| formula | space group | case | functional | remark | result |
|---|---|---|---|---|---|
| interstitial O in amorphous In-Zn oxide (In:Zn = 2:1) | - | at a site where it rests at charge 0 as a peroxide ion, with O bonded to In at 2.26 Å, In at 2.31 Å, In at 2.34 Å, and O bonded to In at 2.22 Å, In at 2.33 Å, Zn at 2.47 Å | DFT (r2SCAN) | a learned potential made the glass; not checked against measurements, and a related check on crystals missed; one site in one model | transition level above valence band (0/-2) 0.46 eV |
| zinc-blende Ge0.5Si0.5 | F-43m, #216 | cobalt incorporated on the silicon sublattice (Co_{Si}) | r2SCAN with HSE06 band edges | less sure for a partly filled d or f shell; a charge may not be stable; this method missed its lab check | transition level above valence band (+1/0) 0.01 eV; transition level below conduction band (+1/0) 1.08 eV |
| Ru_i in amorphous AlN | - | average of the lowest-energy sites of the cells | DFT (r2SCAN) | not checked against measurements; a learned potential made the glass; charge or spin leaves the guest in some cells; inside a band | transition level above valence band (+4/+3) -0.43 eV; transition level above valence band (+3/+2) -0.06 eV |
| wurtzite ZnO | P63mc, #186 | sodium interstitial defect (Na_{i}) | HSE06 + a hydrogenic model with r2SCAN's band mass | a lower state may be missing; the host's gap may be too narrow; this method missed its lab check | transition level above valence band (+1/0) 2.51 eV; transition level below conduction band (+1/0) 0.03 eV |
| InGaZnO4 | P2/m | Tc on Ga's site, with its cations ordered, net spin 1 μB at charge +3 and 2 μB at charge +2 | hybrid DFT (HSE06) | - | transition level above valence band (+3/+2) 0.37 eV; transition level below conduction band (+3/+2) 2.65 eV |
| Mo-site Al in free-standing 2H-MoTe2 single layer | - | - | rev-vdW-DF2 | such values missed their lab check | transition level above valence band (+1/0) -0.16 eV; transition level below conduction band (+1/0) 1.27 eV; transition level relative to the vacuum level (+1/0) -5.24 eV; transition level above valence band (0/-1) 0.60 eV; transition level below conduction band (0/-1) 0.50 eV; transition level relative to the vacuum level (0/-1) -4.48 eV |
| monoclinic HfO2 | P21/c, #14 | nitrogen–vacancy defect pair (N_{O}–V_{O}), most stable configuration of each charge state | hybrid DFT (HSE06) | not checked against measurements | transition level above valence band (+1/0) 4.05 eV; pressure coefficient of the transition level's height above the valence band (+1/0) -5 meV/GPa; pressure coefficient of the transition level's depth below the conduction band (+1/0) 5 meV/GPa |
| 3C-SiC | F-43m | interstitial Ta | DD-RSH-CAM | a lower state may be missing; spin-orbit coupling matters here, and is left out; less sure for a partly filled d or f shell; an unsure finite-size correction; a charge may not be stable; this method missed its lab check | transition level above valence band (+5/+4) 0.47 eV; transition level below conduction band (+5/+4) 1.97 eV |